r2SCAN+rVV10 run on a-HfO₂ (6.7 OH/nm²), reaction O-H* + HfCl4 → O-HfCl3* + HCl at a full inhibitor layer of benzoic acid (bound by PhCOOH + OH* → C7H5O2* + H2O; 5.0 per nm²), less one molecule per cell,, 1.19 nm² supercell (remark: a surface atom is drawn up, over an unknown barrier; an unconfirmed saddle; one patch of a glass that a learned potential made; the inhibitors move aside, over an unknown barrier) finished: Bader atomic charge of the O atom taking part in the reaction, at the transition state = -1.27 e, Bader atomic charge of the H atom taking part in the reaction, at the transition state = 0.40 e, Bader atomic charge of the Hf atom taking part in the reaction, at the transition state = 2.54 e, Bader atomic charge of the Cl atom taking part in the reaction, at the transition state = -0.38 e